rutile TiO$_{2}$, iridium replacing titanium (Ir$_\text{Ti}$); HSE06 hybrid DFT; distance between Ir and its nearest neighbor O in the 0 charge state 1.96 angstrom; displacement of Ir from the lattice site in charge state 0 0.01 angstrom; distance between Ir and its nearest neighbor O in the -1 charge state 2.01 angstrom; displacement of Ir from the lattice site in charge state -1 0.00 angstrom
rhombohedral ZnInGaO$_{4}$ (space group No. 160), iridium replacing gallium (Ir$_\text{Ga}$); HSE06 hybrid DFT; distance between Ir and its nearest neighbor O in the +3 charge state 1.84 angstrom; displacement of Ir from the lattice site in charge state +3 0.12 angstrom; distance between Ir and its nearest neighbor O in the +2 charge state 1.89 angstrom; displacement of Ir from the lattice site in charge state +2 0.01 angstrom; distance between Ir and its nearest neighbor O in the +1 charge state 1.91 angstrom; displacement of Ir from the lattice site in charge state +1 0.11 angstrom
tetragonal ZrO$_{2}$, iridium replacing zirconium (Ir$_\text{Zr}$); HSE06 hybrid DFT; distance between Ir and its nearest neighbor O in the +1 charge state 1.86 angstrom; displacement of Ir from the lattice site in charge state +1 0.39 angstrom; distance between Ir and its nearest neighbor O in the 0 charge state 1.95 angstrom; displacement of Ir from the lattice site in charge state 0 0.35 angstrom; distance between Ir and its nearest neighbor O in the -1 charge state 2.02 angstrom; displacement of Ir from the lattice site in charge state -1 0.43 angstrom
B-Ta$_{2}$O$_{5}$, iridium replacing tantalum (Ir$_\text{Ta}$); HSE06 hybrid DFT; distance between Ir and its nearest neighbor O in the +4 charge state 1.79 angstrom; displacement of Ir from the lattice site in charge state +4 0.21 angstrom; distance between Ir and its nearest neighbor O in the +3 charge state 1.77 angstrom; displacement of Ir from the lattice site in charge state +3 0.17 angstrom; distance between Ir and its nearest neighbor O in the +2 charge state 1.78 angstrom; displacement of Ir from the lattice site in charge state +2 0.14 angstrom
tetragonal ZrSiO$_{4}$ (space group No. 141), iridium replacing zirconium (Ir$_\text{Zr}$); DD-RSH-CAM; distance between Ir and its nearest neighbor O in the +2 charge state 1.92 angstrom; displacement of Ir from the lattice site in charge state +2 0.24 angstrom; distance between Ir and its nearest neighbor O in the +1 charge state 2.00 angstrom; displacement of Ir from the lattice site in charge state +1 0.24 angstrom; distance between Ir and its nearest neighbor O in the 0 charge state 1.95 angstrom; displacement of Ir from the lattice site in charge state 0 0.50 angstrom
alpha-quartz SiO2 (space group P3221), Ir on Si's site; DD-RSH-CAM; distance between Ir and its nearest neighbor O in the +2 charge state 1.75 angstrom; displacement of Ir from the lattice site in charge state +2 0.05 angstrom; distance between Ir and its nearest neighbor O in the +1 charge state 1.76 angstrom; displacement of Ir from the lattice site in charge state +1 0.20 angstrom; distance between Ir and its nearest neighbor O in the 0 charge state 1.86 angstrom; displacement of Ir from the lattice site in charge state 0 0.00 angstrom
rutile SnO2 (space group P42/mnm), Ir on Sn's site; DD-RSH-CAM; distance between Ir and its nearest neighbor O in the 0 charge state 1.98 angstrom; displacement of Ir from the lattice site in charge state 0 0.01 angstrom; distance between Ir and its nearest neighbor O in the -1 charge state 2.06 angstrom; displacement of Ir from the lattice site in charge state -1 0.01 angstrom
beta-Ga$_{2}$O$_{3}$, iridium replacing gallium (Ir$_\text{Ga}$), on the 4i site with 6 O neighbours at a mean 2.00 Å; DD-RSH-CAM; distance between Ir and its nearest neighbor O in the 0 charge state 2.03 angstrom; displacement of Ir from the lattice site in charge state 0 0.07 angstrom